Calculated properties

Q: What does PBE0-D3(BJ)/SMD//B3LYP-D4 give for Si-Si bond cleavage in SiHF2-SiH3 (a cluster model of silicon) by HF in aqueous solution (1 M etchant, 3 more waters treated explicitly, associative channel) (remark: this method missed its lab check)?
A: The G_rel of the reactant complex (RC) at 25 °C, with the infinitely separated reactants set to zero is 26.1 kJ mol⁻¹, the free energy of TS1 with respect to the isolated reactants at 25 °C (Si–F formation with 2 H transfers) is 29.2 kJ mol⁻¹, the free energy of the adduct intermediate relative to the isolated reactants at 25 °C is 13.4 kJ mol⁻¹, the free-energy change at 25 °C on going from the separated reactants to the second transition state (in which Si–Si breaks and H is transferred) is 78.2 kJ mol⁻¹ and the Gibbs free energy of the product complex relative to the separated reactants at 25 °C is -80.0 kJ mol⁻¹.